According to MACE-MPA-0 (machine-learned potential), WAg5 (#155) has a lowest zone-center optical phonon frequency (negative if imaginary) of 69.92 cm⁻¹.

At the DFT-HSE06 level, zinc-blende cadmium telluride (+4.5% shear deformation between [001] and [110]) shows a lowest zone-center optical phonon frequency (negative if imaginary) of 134.2 cm⁻¹.

At the MACE-MPA-0 (machine-learned potential) level, SrInAgSe3 (#63) (same cell size and shape as SrYAgSe3) shows a lowest zone-center optical phonon frequency (negative if imaginary) of 17.27 cm⁻¹.

According to optB88-vdW, tungsten digermanide (WGe2) (#139) (uniaxial strain ∥ [110]: +0.5%) has a lowest zone-center optical phonon frequency (negative if imaginary) of 147.9 cm⁻¹.

At the DFT-r2SCAN level, SiSe2 (P6322) shows a lowest zone-center optical phonon frequency (negative if imaginary) of -133.3 cm⁻¹.

At the DFT-HSE06 level, Ir3Mg (#65) shows a lowest zone-center optical phonon frequency (negative if imaginary) of 48.14 cm⁻¹.

According to DFT-PBEsol, germanium disulfide (GeS2) (#122) has a lowest zone-center optical phonon frequency (negative if imaginary) of 89.26 cm⁻¹.

At the PET-OMAD-S (machine-learned potential) level, Al3NP2 (P63mc) shows a lowest zone-center optical phonon frequency (negative if imaginary) of 58.38 cm⁻¹.

At the PET-OMAD-S (machine-learned potential) level, YVN2 (#166) shows a lowest zone-center optical phonon frequency (negative if imaginary) of 158.2 cm⁻¹.

At the rev-vdW-DF2 level, zirconium monotelluride (ZrTe) (#109) shows a lowest zone-center optical phonon frequency (negative if imaginary) of 105.8 cm⁻¹.

According to WC, K4H2ClBr (#10) (pressurized to 6 GPa) has a lowest zone-center optical phonon frequency (negative if imaginary) of 44.54 cm⁻¹.

According to MACE-MPA-0 (machine-learned potential), SrLi2SiTe4 (#121) (ε_biax = +2.4% in the (001) plane, all other strains zero) has a lowest zone-center optical phonon frequency (negative if imaginary) of 39.59 cm⁻¹.

At the DFT-PBEsol level, CaY2GeO6 (R-3) shows a lowest zone-center optical phonon frequency (negative if imaginary) of 157.1 cm⁻¹.

At the DFT-PBEsol level, HfTiAg (#129) shows a lowest zone-center optical phonon frequency (negative if imaginary) of 70.98 cm⁻¹.

According to DFT-HSE06, Ba2Ir2CoRhB4 (C222) has a lowest zone-center optical phonon frequency (negative if imaginary) of 75.44 cm⁻¹.

At the PET-OMat-S (machine-learned potential) level, triiron aluminide (Fe3Al) (#225) (+3.6% biaxial strain parallel to (111)) shows a lowest zone-center optical phonon frequency (negative if imaginary) of 167.1 cm⁻¹.